Simulation summary

compound; system; method; remark; result
N vacancy near the Si3N4/polar-GaN interfaces; 1.5 Å inside the a-Si3N4 layer, measured from interface 1 with the Ga-face (0001) of GaN, site bonded to 1 Ga atoms and 2 Si atoms; HSE06; "one site in one model; a metastable level; the defect moves or rebonds away from this site; this method missed its lab check"; "trap energy E_T − E_V for the +1/0 transition, with respect to the GaN valence band 2.58 eV; energy from the +1/0 defect transition level up to the GaN CBM 0.63 eV; (+1/0) charge transition level above the a-Si3N4 VBM 2.09 eV; CTL (+1/0) depth below the a-Si3N4 CBM 2.35 eV; trap energy E_T − E_V for the 0/-1 transition, with respect to the GaN valence band 2.03 eV; energy from the 0/-1 defect transition level up to the GaN CBM 1.18 eV"
2-atom zinc nucleus on the surface of monolayer WSe2; no reaction with the surface; PBEsol; the same calculation in r2SCAN+rVV10 missed its lab check; energy of the heaped or upright form less the flat-lying form 0.22 eV